| crystal | space group | case | theory | remark | result |
|---|---|---|---|---|---|
| CH3Cl | Cmc21 | - | revTPSS | - | m_e* 0.89 m0 |
| AgSbTe2 | R-3m | - | DFT-HSE06 | - | electronic density of states near the Fermi level (within about 0.2 eV) 0.166 states/eV per atom; average electron speed at the Fermi level 6.086 10⁵ m/s |
| tetragonal Nb5Mo3 | P4/mmm | - | SOGGA | - | ΔE_f -0.11 eV per atom |
| tetragonal HfTiGe2O8 | I-4 | - | DD-PBE0 | - | threshold energy for strong absorption (10 per micrometer) 4.412 eV; reflectance at 589 nm 13.64 %; real part of the complex refractive index at 589 nm 2.171; 589 nm extinction coefficient 0.000; real part of the complex refractive index at 193 nm 2.594; 193 nm extinction coefficient 0.814 |
| monoclinic Bi2GaS4I | C2/m | - | DFT-PBEsol | - | ΔE_f -0.51 eV per atom |
| tetragonal EuNiGa6 | P4/mmm | - | DFT-r2SCAN | - | net spin moment 0.86 μ_B/atom |
| orthorhombic Fe5Co6In | Immm | - | HISS | - | net spin moment 2.10 μ_B/atom |
| monoclinic VHfS2Se2 | C2/m | - | DFT-HSE06 | - | net spin moment 0.19 μ_B/atom |
| beta-acetonitrile (ethanenitrile) | Cmc2_1 | - | evGW0@PBEsol | - | computed band gap 11.10 eV |
| RbIrS2 | P-3m1 | - | HISS | - | lowest optical-branch frequency at the BZ center (negative for an imaginary mode) 72.34 1/cm |
| orthorhombic In4SeS | Amm2 | under biaxial strain of +1% in the (001) plane | DFT-HSE06 | - | volume 26.4 Å³ per atom |
| monoclinic MgV2P2O10 | C2/m | +2% strain along [010], no Poisson relaxation | DFT-PBEsol | - | max. atomic spin moment m_s 0.675 Bohr magnetons; elastic strain energy 3.763 meV per atom; axial stress under uniaxial loading (tensile positive) 5.170 GPa |
| monoclinic MnPdNi | C2/m | under 2.5 GPa pressure | DFT-PBEsol | - | volume 12.6 Å³ per atom |
| tetragonal TaNb5Ir2 | P-4m2 | - | SevenNet-l3i5 (machine-learned potential) | - | bulk modulus 230 GPa |
| monoclinic K4AuCuAsP | Cm | under 2 GPa pressure | HSE12 | - | computed lowest direct band-gap energy E_dir 2.036 eV |
| tetragonal ScVIr6 | P4/mmm | - | SCAN+rVV10 | doubtful: it includes the strain energy of another functional's geometry | ΔE_f -0.66 eV per atom |